Pb3Sb4O9 (R3) | r2SCAN | bulk elastic modulus: 11 GPa
triclinic Ca4CoHf5Ti5TaO28 (P1, #1) | r²SCAN+rVV10 | shear modulus μ: 91 GPa | Young's modulus: 231 GPa
tetragonal Ni4GaO8 (I-4m2, #119) | r2SCAN | average volume per atom: 10.0 Å³ per atom
cubic HfNiSi (F-43m, #216) | r2SCAN | shear modulus μ: 97 GPa | Young's modulus: 244 GPa